| Crystal | Case | Method | Remark | Rising-edge energy at 0.25 Mb in the O K-edge absorption spectrum [eV] | Centre of gravity of the oxygen K-edge X-ray absorption spectrum over 528–548 eV [eV] | O K-edge NEXAFS peak position (1st of 4) [eV] | E_peak (O K-edge XAS, 2nd of 4 peaks) [eV] | O K-edge photoabsorption peak location (no. 3 of 4) [eV] | Oxygen K-edge absorption peak energy (4th of 4 peaks) [eV] |
|---|---|---|---|---|---|---|---|---|---|
| a-InGaZnO4 (low density, 5.24 g/cc) | O atom (neighbours Zn at 2.07 Å (which has 4 O), Zn at 2.07 Å (4 O), In at 2.09 Å (4 O), In at 2.21 Å (5 O); 2.73 Å from the defect) at an O vacancy (charge +2; the missing O was bonded to 2 In, 1 Ga and 1 Zn; nearest metals Zn at 1.9 Å, Ga at 2.0 Å, In at 2.3 Å, In at 3.1 Å and In at 3.6 Å), 1 eV line broadening, absolute energy scale set by the measured peak of ZnO | r2SCAN with a full core hole | such values missed their lab check; a learned potential made the glass; includes a lasting rearrangement of the glass | 531.37 | 538.63 | 533.6 | 540.1 | 542.4 | 545.9 |